crystal & symmetry & system & theory & result \\
\hline
iron nitride (Fe6N) & P-31m & - & OFR2 & D(E) averaged from about 0.2 eV below to about 0.2 eV above EF 0.853 states/eV per atom; spin polarization near the Fermi level -27.31 %; highest spin moment of any atom 2.163 μ_B \\
intermetallic Ru4Rh3Co & Pm & +1.6% biaxial strain in the (001) plane & BEEF-vdW & D(E) averaged from about 0.2 eV below to about 0.2 eV above EF 1.146 states/eV per atom; spin polarization near the Fermi level 5.75 %; highest spin moment of any atom 1.559 μ_B \\
Fe2Co3Pt2Ni & Pmm2 & - & DFT (LDA) & D(E) averaged from about 0.2 eV below to about 0.2 eV above EF 1.042 states/eV per atom; spin polarization near the Fermi level -64.48 %; highest spin moment of any atom 2.774 μ_B \\
intermetallic Ba5Mg & C2/m & - & DFT (LDA) & D(E) averaged from about 0.2 eV below to about 0.2 eV above EF 1.588 states/eV per atom \\
CoNi2Al3 & P4/mmm & on the lattice of CoNi2Ga3 & OFR2 & D(E) averaged from about 0.2 eV below to about 0.2 eV above EF 0.437 states/eV per atom \\
intermetallic MgIrRhAl & F-43m & +2% biaxial strain in the (001) plane & DFT-PBEsol & D(E) averaged from about 0.2 eV below to about 0.2 eV above EF 0.277 states/eV per atom; average band velocity magnitude at EF 8.929 10⁵ m/s; E_strain 11.32 meV atom⁻¹; average in-plane normal stress (+ tensile, − compressive) 6.536 GPa \\
chromium chloride (CrCl6) & P-31m & - & mTASK & D(E) averaged from about 0.2 eV below to about 0.2 eV above EF 0.739 states/eV per atom; highest spin moment of any atom 2.789 μ_B \\
Mg2ZnSnSe4 & Pmm2 & - & DFT (LDA) & D(E) averaged from about 0.2 eV below to about 0.2 eV above EF 0.140 states/eV per atom \\
intermetallic NbRu2Zn & Fm-3m & - & HSE12 & D(E) averaged from about 0.2 eV below to about 0.2 eV above EF 0.509 states/eV per atom; average band velocity magnitude at EF 5.791 10⁵ m/s \\
cobalt palladium platinum telluride (CoPd2PtTe6) & R-3 & at 1.5 GPa & rev-vdW-DF2 & D(E) averaged from about 0.2 eV below to about 0.2 eV above EF 0.489 states/eV per atom \\
Zr4ZnC2Bi & P-6m2 & -2% biaxial strain in the (10-10) plane & DFT-PBEsol & D(E) averaged from about 0.2 eV below to about 0.2 eV above EF 0.568 states/eV per atom; E_strain 9.816 meV atom⁻¹; average in-plane normal stress (+ tensile, − compressive) -4.538 GPa \\
PdNiInSn & P4mm & -2.4% uniaxial strain along [001] & DFT-HSE06 & D(E) averaged from about 0.2 eV below to about 0.2 eV above EF 0.259 states/eV per atom; average band velocity magnitude at EF 9.370 10⁵ m/s \\